Calculated properties

formula & symmetry & theory & net magnetization [Bohr magnetons per atom] \\
\hline
stannite Cu2CdSnSe4 & I-42m & r²SCAN+rVV10 & 0.00 \\